compound, space group, system, functional, remark, result
CsNbCl3, P63/mmc, -, r²SCAN, "doubtful: a missing or small moment may come from starting with too little spin, or none", calculated energy gap 0.00 eV
BaSn2O3, "C2/c, no. 15", -, HSE, -, heat of formation -1.85 eV atom⁻¹
CoRhNi10, "I4/mmm, no. 139", "[001], [110] shear strain component = +0.75%", r²SCAN, -, density of states within about 0.4 eV of the Fermi energy 1.067 states/eV per atom; electron spin polarization in an energy window around EF -74.11 %; largest on-site spin moment 2.117 μB; strain energy 0.284 meV atom⁻¹; σ_shear 1.103 GPa
AgIn5, I4/mcm, at 2 GPa, HSE12, -, volume per atom 24.1 Å3/atom